Compound	System	Theory	Remark	Infrared intensity gained (per cell, as that of one line of the same height) [km/mol]
H-passivated Si(001)-2×1	gain peak (mostly the Si-H stretch of SiH bonded to three Si) in the infrared difference spectrum (after less before, reacting groups only, field normal to the surface, 20 cm-1 line width) of the step BH3(g) + H* → BH2* + H2(g) (at a surface Ge atom next to Si), 2.4 nm² surface cell	r2SCAN+rVV10	not checked against measurements; this method's intensities are noisy on Si and Ge, and weak ones by twofold or more; the product may have lower forms	10
(0001) surface of β-Si3N4 bearing 6.0 NH2 and 6.0 NH per square nanometer	gain peak (mostly the symmetric N-H stretch of weakly hydrogen-bonded NH2 bonded to Si) in the infrared difference spectrum (after less before, reacting groups only, field normal to the surface, 20 cm-1 line width) of the step N-H* + Si(nPr)Cl3 → N-Si(nPr)Cl2* + HCl, 1.5 nm² surface cell	r2SCAN+rVV10	not checked against measurements; the product may have lower forms	10
α-cristobalite SiO2(101) slab bearing 4.9 single silanols (≡Si-OH) per square nanometer of surface	gain peak (mostly the Si-O stretch of O bonded to Hf and Si) in the infrared difference spectrum (after less before, reacting groups only, field normal to the surface, 20 cm-1 line width) of the step O-H* + HfCp(NMe2)3 → O-Hf(C5H5)(NMe2)2* + HNMe2, 1.6 nm² surface cell	r2SCAN+rVV10	not checked against measurements; the product may have lower forms	380
(10-10) surface of AlN with one NH2 group bonded to each outermost aluminum and one hydrogen atom to each outermost nitrogen	gain peak (mostly the scissor of NH2 bonded to Al) in the infrared difference spectrum (after less before, reacting groups only, field normal to the surface, 20 cm-1 line width) of the step N-H* + HfCl4 → N-HfCl3* + HCl, 0.9 nm² surface cell	r2SCAN+rVV10	not checked against measurements; noisy force constants; the product may have lower forms	23
hydroxylated monoclinic HfO2(-111), with 2.3 terminal OH and 2.3 bridging OH per nm²	gain peak (mostly the C-O stretch of CO bonded to Mo; the lower in wavenumber of 2 such) in the infrared difference spectrum (after less before, reacting groups only, field normal to the surface, 20 cm-1 line width) of the step Mo(CO)6 → Mo(CO)5* + CO, 1.3 nm² cell	r2SCAN+rVV10	not checked against measurements; the product may have lower forms	290
Ge(100)-(2×1), with one H on each dimer atom	gain peak (mostly the rock of CH3 bonded to N; the 3rd highest in wavenumber of 3 such) in the infrared difference spectrum (after less before, reacting groups only, field normal to the surface, 20 cm-1 line width) of the step Ge-H* + Hf(NMe2)4 → Ge-Hf(NMe2)3* + HNMe2, 1.3 nm² cell	r2SCAN+rVV10	not checked against measurements; this method's intensities are noisy on Si and Ge, and weak ones by twofold or more; the product may have lower forms	4.9